When Zn2SnO4 (P4122):Ge_Zn 12.5%, 3.1×10²¹ cm⁻³ (periodic array of neutral dopants, site beside 4 O, at the undoped r2SCAN lattice, lowest competing form, moved to the site beside 6 O, site symmetry 2) is calculated with r2SCAN meta-GGA (remark: not checked against measurements), the energy relative to the preferred form with site symmetry 2 is 0.26 eV, the mean nearest-neighbor distance of Ge is 2.245 Å, the shortest nearest-neighbor distance of Ge is 2.031 Å, the longest nearest-neighbor distance of Ge is 2.439 Å and the displacement of Ge from the lattice site is 0.11 Å.